Calculated properties

r2SCAN+U run on TlCoF₄ [C2/c] finished: magnitude of the spin contribution to the cobalt magnetic moment in the presence of SOC = 3.08 μB
r2SCAN+U+rVV10 run on K₅VI₈ [Cmmm] finished: magnitude of the spin contribution to the vanadium magnetic moment in the presence of SOC = 2.05 μB, total ms (with SOC) = 2.01 μB per formula unit
DFT-r2SCAN run on ZrRh₂Pt₈ [C2/m] finished: magnitude of the spin contribution to the rhodium magnetic moment in the presence of SOC = 0.48 μB, magnitude of the spin contribution to the platinum magnetic moment in the presence of SOC = 0.11 μB, total ms (with SOC) = 1.75 μB per formula unit
r2SCAN+U+rVV10 run on FrKMnCl₄ [P2₁/m] finished: magnitude of the spin contribution to the manganese magnetic moment in the presence of SOC = 4.27 μB
DFT-r2SCAN run on TaFeAl [Amm2] finished: magnitude of the spin contribution to the iron magnetic moment in the presence of SOC = 2.23 μB, total ms (with SOC) = 0.95 μB per formula unit
r2SCAN+U+rVV10 run on NiPuCl6 [C2/m] finished: magnitude of the spin contribution to the nickel magnetic moment in the presence of SOC = 1.67 μB, magnitude of the spin contribution to the plutonium magnetic moment in the presence of SOC = 3.67 μB
DFT-r2SCAN run on Rb₂NpIr₃O₁₂ [R3̄m] finished: magnitude of the spin contribution to the neptunium magnetic moment in the presence of SOC = 0.93 μB, magnitude of the spin contribution to the iridium magnetic moment in the presence of SOC = 0.32 μB, total ms (with SOC) = 0.23 μB per formula unit
r2SCAN+rVV10 run on MnSbSe₂I [C2/m] finished: magnitude of the spin contribution to the manganese magnetic moment in the presence of SOC = 4.39 μB
DFT-r2SCAN run on Gd6NpO12 [R-3] finished: magnitude of the spin contribution to the gadolinium magnetic moment in the presence of SOC = 6.81 μB, magnitude of the spin contribution to the neptunium magnetic moment in the presence of SOC = 0.94 μB, total ms (with SOC) = 0.94 μB per formula unit
r2SCAN+rVV10 run on InAl₄Te₇ [Pmn2₁] finished: magnitude of the spin contribution to the indium magnetic moment in the presence of SOC = 0.18 μB
DFT-r2SCAN run on NaPdNp₂S₄ [Cmcm] finished: magnitude of the spin contribution to the palladium magnetic moment in the presence of SOC = 0.13 μB, magnitude of the spin contribution to the neptunium magnetic moment in the presence of SOC = 3.21 μB, total ms (with SOC) = 6.75 μB per formula unit
r2SCAN+U+rVV10 run on Rb₂MnI₅ [I4mm] finished: magnitude of the spin contribution to the manganese magnetic moment in the presence of SOC = 4.28 μB, total ms (with SOC) = 4.05 μB per formula unit